r2SCAN+rVV10 predicts that UOBr₄ [I4/m] has an electron mass (along c) of 22 m_e.

r²SCAN gives Nb₂BaLiO₆F [I4̄m2] an electron mass (in the ab plane) of 0.38 m_e.

r²SCAN gives ScLiSi₂O₆ [C2/c] an electron mass (at 12° from c) of 2.6 m_e, an electron mass (at 12° from the normal to the bc plane) of 5.9 m_e and an electron mass (along b) of 6.0 m_e.

r²SCAN gives MgCuNa₂Cl₅ [Cmc2₁] an electron mass (along a) of 0.38 m_e, an electron mass (along c) of 0.39 m_e and an electron mass (along b) of 0.41 m_e.

r²SCAN predicts that Eu₃SbO₇ [Cmcm] has an electron mass (along a) of 7.0 m_e and an electron mass (along c) of 23 m_e.

r2SCAN+U+rVV10 predicts that FeHgO₃ [P2₁/m] has an electron mass (along b) of 0.19 m_e, an electron mass (at 3° from a) of 0.94 m_e and an electron mass (at 3° from the normal to the ab plane) of 8.1 m_e.

r²SCAN predicts that CuHo₃SiSe₇ [P6₃] has an electron mass (in the ab plane) of 0.72 m_e and an electron mass (along c) of 0.85 m_e.

r2SCAN+U+rVV10 gives Fe₂Rb₃I₈ [P1] an electron mass (along [1−10]) of 1.9 m_e and an electron mass (along [110]) of 13 m_e.

r2SCAN+rVV10 gives CdAgRbBr₄ [P2₁/m] an electron mass (along b) of 0.32 m_e, an electron mass (at 4° from the normal to the bc plane) of 0.35 m_e and an electron mass (at 4° from c) of 0.39 m_e.

r²SCAN predicts that NpLa₂N₄ [Pbam] has an electron mass (along c) of 0.84 m_e, an electron mass (along a) of 1.0 m_e and an electron mass (along b) of 8.5 m_e.

r2SCAN+rVV10 predicts that InZnRbBr₄ [P2₁/m] has an electron mass (along [10−1]) of 0.43 m_e, an electron mass (along b) of 0.70 m_e and an electron mass (at 16° from [101]) of 1.6 m_e.

r2SCAN+rVV10 predicts that BaGeS3 [P21/c] has an electron mass (along b) of 0.53 m_e, an electron mass (at 10° from [101]) of 0.58 m_e and an electron mass (at 3° from [10−1]) of 0.71 m_e.